Calculated properties

Calculations on SbS (space group P-3m1) with r²SCAN+D4 yield a net moment of 0.0 μB per atom. With r2SCAN, we obtain for Pd2AlTe (space group P4/nmm) a net moment of 0.0 μB per atom.